bare W(110), TaCl5 adsorbed, 1.13 nm² cell, gas at 10 Pa by transition-state theory on rev-vdW-DF2//r²SCAN+rVV10 (remark: this method missed its lab check on desorption) -> lg θ_eq for molecular adsorption at 250 °C, with no reactions considered 0.0
bare molybdenum(110), tricarbonyl(trimethylenemethane)ruthenium adsorbed on a full inhibitor layer of ethanol (bound by EtOH → C2H5O* + ½ H2; 5.9 per nm²), 1.54 nm² surface unit cell, gas-phase pressure of 10 Pa by transition-state theory on optB88-vdW//r²SCAN+rVV10 (remark: not checked against measurements; it binds more strongly between the inhibitors; with estimated vibrations) -> lg θ_eq for molecular adsorption at 250 °C, with no reactions considered -9.3
a-Al2O3 slab with 7.2 surface OH per nm², trimethylaluminium adsorbed on a full inhibitor layer of (dimethylamino)trimethylsilane (bound by SiMe3(NMe2) + H* → SiC3H9* + C2H7N; 2.7 per nm²), 1.11 nm² surface unit cell, gas-phase pressure of 10 Pa by transition-state theory on HSE06-D3(BJ)//r²SCAN+rVV10 (remark: not checked against measurements; one patch of a glass that a learned potential made; the slab has a lower form; with estimated vibrations) -> lg θ_eq for molecular adsorption at 250 °C, with no reactions considered -7.2
amorphous HfO2 with 6.7 OH per nm², PH3 adsorbed, 1.19 nm² cell, gas at 10 Pa by transition-state theory on r²SCAN+rVV10 (remark: not checked against measurements; one patch of a glass that a learned potential made) -> lg θ_eq for molecular adsorption at 250 °C, with no reactions considered -5.8